Q: What does rev-vdW-DF2//r2SCAN+rVV10 give for the etch step (*O)3Si(OH) + HF(g) + H2O(g) → (*O)2SiF(OH) + *OH + H2O(g) (HF breaking the Si-O back bond, with H2O as the proton's relay) on OH-covered amorphous SiO$_{2}$ (4.1 nm⁻²) (initial first coordination shell of one Si: four O neighbors at 1.60, 1.63, 1.64, 1.64 Å, in-plane cell area 1.45 nm²) (remark: not checked against measurements; one patch of a glass that a learned potential made; one site of one small amorphous model; the surface is metastable, as it has a lower form)?
A: The E$_{coads}$ of both molecules before reaction (negative if bound) is -1.34 eV, the reaction energy at infinite separation of both reactants and products is 0.13 eV, the E$_{rxn}$ at the best site found, isolated reactants to isolated products is -1.55 eV and the reaction energy to the adsorbed products, referenced to the separated reactants, excluding desorption is -0.57 eV.

Task: estimate the r2SCAN+rVV10 result for the etch step (*N)2(*NH)SiF + HF(g) + HF(g) → (*N)(*NH)SiF2 + *NH + HF(g) (HF breaking the Si-N back bond (to *N), with a second HF as the proton's relay) on amorphous Si3N4 with 4.3 NH2 and 4.3 NH per nm² (at the Si that starts bonded to F at 1.61, N at 1.70, N at 1.78 and N at 1.82 Å, whose 1.78 Å bond breaks, 1.16 nm² cell) (remark: not checked against measurements; a proton is already shared or passed in the adsorbed state; one patch of a glass that a learned potential made; one site of one small amorphous model; the surface is metastable, as it has a lower form).
Answer: E$_{coads}$ (both molecules before reaction, negative when bound) -1.82 eV